rev-vdW-DF2 gives AgAl [P3m1] a near-Fermi-level density of states (DOS, window half-width ≈ 0.4 eV) of 0.290 states/eV per atom. LDA+SOC predicts that UFe8Al4 [C2/m] (remark: doubtful) has a near-Fermi-level density of states (DOS, window half-width ≈ 0.4 eV) of 1.277 states/eV per atom, a largest local spin magnetic moment μ_spin of 1.557 Bohr magnetons and a maximum on-site orbital magnetic moment (absolute value) of 0.682 Bohr magnetons. DFT-PBEsol predicts that the point defect V_N (q = 0) (site 3 of 3) in Hf3Zr2C2N3 [I4mm] (50-site supercell) has a near-Fermi-level density of states (DOS, window half-width ≈ 0.4 eV) of 0.261 states/eV per atom. r2SCAN+SOC gives Sn substituting for Mg (next to 3 Mg, 3 Pd and 1 Zn) in Mg6Pd2Zn [P-3m1] (1 in 24) a near-Fermi-level density of states (DOS, window half-width ≈ 0.4 eV) of 0.284 states/eV per atom. MS2 predicts that O substituting for N (next to 6 Ta) in Ta2NbN3 [Amm2] (6.67% O) has a near-Fermi-level density of states (DOS, window half-width ≈ 0.4 eV) of 0.098 states/eV per atom. DFT-PBEsol gives SnTe2 [Pa-3] (remark: doubtful) a near-Fermi-level density of states (DOS, window half-width ≈ 0.4 eV) of 0.569 states/eV per atom. AM05 gives TiCr2Mn [F-43m] a near-Fermi-level density of states (DOS, window half-width ≈ 0.4 eV) of 0.749 states/eV per atom. PBEsol+D3 gives the point defect V_Al (q = 0) (4-fold site) in Ca2GaAl2 [C2/m] (30-site supercell) a near-Fermi-level density of states (DOS, window half-width ≈ 0.4 eV) of 0.527 states/eV per atom. DFT-HSE06 predicts that Ta10CuPd [P-1] has a near-Fermi-level density of states (DOS, window half-width ≈ 0.4 eV) of 0.610 states/eV per atom and a mixing enthalpy with respect to C2/m Ta5Cu and C2/m Ta5Pd of 1.638 meV atom⁻¹. SOGGA gives the point defect Ti_Zr (site 4 of 4) in Zr5Te6 [P-3m1] (1/15 substitution) a near-Fermi-level density of states (DOS, window half-width ≈ 0.4 eV) of 0.590 states/eV per atom. DFT-PBEsol gives Cu substituting for Li in LiPd2 [Fd-3m] (1 in 8) a near-Fermi-level density of states (DOS, window half-width ≈ 0.4 eV) of 0.461 states/eV per atom. HSEsol gives the point defect Lu_La in LiLaSn2 [Cmcm] (12.5% Lu doping) a near-Fermi-level density of states (DOS, window half-width ≈ 0.4 eV) of 0.228 states/eV per atom. DFT-r2SCAN predicts that the point defect F_N in Ti4N [Pm-3m] (12.5% F doping) has a near-Fermi-level density of states (DOS, window half-width ≈ 0.4 eV) of 0.901 states/eV per atom. DFT-HSE06 predicts that the point defect O_i (q = 0) in Ti6In2N [P-3m1] (27-site supercell) has a near-Fermi-level density of states (DOS, window half-width ≈ 0.4 eV) of 0.677 states/eV per atom. DFT-HSE06 gives the point defect Zr_Hf (site 1 of 2) in Hf4C2AsTe [P-6m2] (1/16 substitution) a near-Fermi-level density of states (DOS, window half-width ≈ 0.4 eV) of 0.242 states/eV per atom. DFT-PBEsol gives the point defect Bi_Se (next to 1 Ag and 3 Cr) in Cr4AgZnSe8 [I-4m2] (1/16 substitution) a near-Fermi-level density of states (DOS, window half-width ≈ 0.4 eV) of 0.353 states/eV per atom, a spin polarisation near the Fermi level of 41.13 %, a net spin magnetization integrated over the cell of 22.6 Bohr magnetons and a largest local spin magnetic moment μ_spin of 2.870 Bohr magnetons. HSE12s predicts that Hf substituting for Sc in Sc2Pd4ZnIn [R-3m] (1 in 8) has a near-Fermi-level density of states (DOS, window half-width ≈ 0.4 eV) of 0.415 states/eV per atom. r2SCAN+SOC predicts that the point defect Br_Se in a sheet of NbWS3Se (1/6 substitution) has a near-Fermi-level density of states (DOS, window half-width ≈ 0.4 eV) of 0.349 states/eV per atom. TASK gives Cu2GeS3 [Imm2] a near-Fermi-level density of states (DOS, window half-width ≈ 0.4 eV) of 0.076 states/eV per atom. DFT-r2SCAN predicts that the point defect V_Pd (q = 0) (13-fold site) in Y2Pd6B [P4/mmm] (36-site supercell) has a near-Fermi-level density of states (DOS, window half-width ≈ 0.4 eV) of 0.337 states/eV per atom. optB88-vdW predicts that Si2CGe [Cmm2] has a near-Fermi-level density of states (DOS, window half-width ≈ 0.4 eV) of 0.051 states/eV per atom. DFT-HSE06 gives the point defect C_i (q = 0) in Ru5Pt7 [Cm] (36-site supercell) a near-Fermi-level density of states (DOS, window half-width ≈ 0.4 eV) of 0.716 states/eV per atom. r2SCAN+D3(BJ) predicts that WV3Se8 [Cm] has a near-Fermi-level density of states (DOS, window half-width ≈ 0.4 eV) of 0.267 states/eV per atom, a spin polarisation near the Fermi level of -0.46 % and a largest local spin magnetic moment μ_spin of 1.133 Bohr magnetons. HSEsol gives the point defect Bi_Se (next to 1 Ta and 2 W) in Ta2NbWSe8 [Pmm2] (1/16 substitution) a near-Fermi-level density of states (DOS, window half-width ≈ 0.4 eV) of 0.429 states/eV per atom.